Simulation summary

tetragonal MgScAl6 (No. 123), -1% (001) biaxial strain
functional: DFT-HSE06
density of states within about 0.2 eV of the Fermi level: 0.272 states/eV per atom

rhombohedral NiGeO3 (No. 155), R32 atomic arrangement with 88% mixed pairs
functional: DFT-PBEsol
remark: not the ground state
shear modulus (Hill average): 103.5 GPa
Young's modulus (Hill average): 268.4 GPa
highest zone-centre vibration of the computed cell: 664.5 cm⁻¹
largest spin moment on one atom: 1.557 μB
energy relative to the R-3 order with 25% unlike pairs: 39.22 meV/atom
Poisson's ratio (Hill average): 0.296

tetragonal Ag4Mg5In (No. 123)
functional: DFT-PBEsol
density: 5.938 g/cm³
mean distance to the nearest neighbour: 2.868 Å
lattice constant a: 3.257 Å
lattice constant c: 17.61 Å
mean distance from the In site to its 14 nearest neighbours: 3.287 Å

Bi3NbO7 (C2221), +2.4% biaxial strain in the (010) plane
functional: TM
mean electron effective mass: 0.61 electron masses

tetragonal HfPd2NiGe2 (No. 115), in the TiPd2NiGe2 lattice
functional: DFT-r2SCAN
calculated band gap: 0.0 eV

rhombohedral Pb3MgSe4 (No. 166), ε_[1-100] = +0.75%, uniaxial
functional: DFT-r2SCAN
mean electron effective mass: 0.25 electron masses

rhombohedral LuOF (No. 166), in the DyOF lattice
functional: DFT-HSE06
calculated smallest direct gap: 6.614 eV

trigonal TaHf7N4 (No. 156)
functional: DFT (LDA)
density of states within about 0.4 eV of the Fermi level: 0.610 states/eV per atom

cubic PtGa (No. 221), in the PtAl lattice
functional: DFT-PBEsol
density of states within about 0.2 eV of the Fermi level: 0.395 states/eV per atom
mean Fermi velocity: 7.946 10⁵ m/s

AuPbSeF (P4/nmm)
functional: PET-MAD-S 1.6 (machine-learned potential)
lowest optical phonon at the zone centre (negative if imaginary): -69.68 cm⁻¹

rhombohedral SnBiTe3 (No. 148)
functional: PBEsol+D3(BJ)
formation energy: -0.1 eV per atom

CsCaP (P4/nmm)
functional: B3LYP
calculated band gap: 2.8 eV

Y2SnC (P63/mmc), -1.2% uniaxial strain along [11-20]
functional: DFT-HSE06
density of states within about 0.2 eV of the Fermi level: 0.286 states/eV per atom
energy relative to the unstrained cell: 1.555 meV/atom
uniaxial stress, positive in tension: -1.754 GPa

AlBiS (Cmc21)
functional: DFT-r2SCAN
density of states within about 0.2 eV of the Fermi level: 0.126 states/eV per atom

trigonal TaNb6VC4 (No. 156)
functional: DFT-r2SCAN
volume: 14 Å³ per atom

hexagonal Hf4AlC2Se (No. 187)
functional: rSCAN
remark: doubtful: it includes the strain energy of another functional's geometry
formation energy: -1.1 eV per atom

monoclinic MoAu4 (No. 12), +2% (010) biaxial strain
functional: rMS-RPBEl
net magnetic moment: 0.0 μB per atom

cubic MnIr2Ge (No. 225)
functional: LDA (VWN)
calculated band gap: 0.0 eV

TiWPt2Si2 (P21/m)
functional: LAK
remark: doubtful: it includes the strain energy of another functional's geometry
formation energy: -0.6 eV per atom

CF4 (Cmc21), at 3 GPa
functional: PBEsol+D3
mean electron effective mass: 1.47 electron masses

triclinic ordered Zn0.4Cd0.6Se0.1S0.1Te0.8 (No. 1)
functional: DFT-r2SCAN
longest distance from S to its first shell of neighbours: 2.600 Å

trigonal Ni5Al3 (No. 156)
functional: DFT-r2SCAN
transverse speed of sound in a polycrystal: 3.126 km/s
elastic Debye temperature: 455.6 K

trigonal ordered HfTa0.5Nb0.5S4 (No. 156)
functional: r²SCAN+rVV10
calculated band gap: 0.0 eV

orthorhombic Cu3In2Bi (No. 38)
functional: PBEsol+D3(BJ)
density of states within about 0.2 eV of the Fermi level: 0.341 states/eV per atom